Computed values

Formula & Symmetry & System & Theory & Mean atomic volume [A^3/atom] \\
\hline
antifluorite Mg$_2$Ge & #225 & P = 3 GPa & PET-OMAD-S (machine-learned potential) & 20.3 \\
ordered AlP$_{0.5}$As$_{0.5}$ & #160 & (0001)-plane biaxial strain: -1% & GFN1-xTB (tight binding) & 21.1 \\
NbNBr & #31 & - & DFT (r2SCAN) & 22.7 \\
ordered Mg$_{0.5}$Zn$_{0.5}$Al$_2$O$_4$ & #216 & (111)-plane biaxial strain: +0.75% & rigid-ion Morse (force field) & 9.4 \\